With r2SCAN+SOC, we obtain for Ga₂InN₂As (P3m1) (biaxially strained by +3.6% in the (101̄0) plane, cell otherwise fixed) a density of states within about 0.2 eV of the Fermi energy of 0.101 states/eV per atom.

With OFR2, we obtain for AuLa₂ (Fm3̄m) a density of states within about 0.2 eV of the Fermi energy of 1.743 states/eV per atom.

Calculations on Nb₂TaZrN₄ (P3m1) with TPSS yield a density of states within about 0.2 eV of the Fermi energy of 0.212 states/eV per atom.

With DFT (r2SCAN), we obtain for Pb₂Ru (I4/mcm) (at p = 1.5 GPa) a density of states within about 0.2 eV of the Fermi energy of 0.788 states/eV per atom.

Calculations on Mg2Pb3 (R-3m) with DFT (PBEsol) yield a density of states within about 0.2 eV of the Fermi energy of 0.504 states/eV per atom.

With DFT (PBEsol), we obtain for ordered PtIn₀.₂Al₀.₈ (P4/mmm) a density of states within about 0.2 eV of the Fermi energy of 0.301 states/eV per atom.

With hybrid DFT (HSE06), we obtain for Ta3Mo5 (Amm2) a density of states within about 0.2 eV of the Fermi energy of 0.463 states/eV per atom.

With optB86b-vdW, we obtain for ordered Mg₀.₄Hg₀.₆S (R3̄m) a density of states within about 0.2 eV of the Fermi energy of 0.335 states/eV per atom.